Calculated properties

Crystal & Space group & System & Method & Remark & Result \\
\hline
Hf$_{4}$TaC$_{5}$ & R-3m, no. 166 & - & DFT (PBEsol) & - & formation energy -0.98 eV/atom \\
InGa4AlP6 & R3 & - & DFT (PBEsol) & doubtful & static dielectric constant 12.3 \\
GaAl$_{2}$P$_{2}$As & P3m1, no. 156 & - & optB88-vdW & - & volume 22.2 Å³/atom \\
KMoS$_{2}$ & P-1, no. 2 & uniaxial [100] strain of -1% & DFT (PBEsol) & doubtful & hole mass (harmonic mean over directions) 2.293 m_e \\